YRu2Al2B (P4/mmm)
functional: DFT-r2SCAN
dimensionless electron–phonon coupling (EPC) strength λ: 0.38
relative contribution of the three lowest phonon branches to λ: 36 %
superconducting T_c: 0.26 K
T_c^aniso: 0.48 K
McMillan superconducting critical temperature: 0.30 K
critical temperature T_c estimated with the Allen–Dynes equation: 0.30 K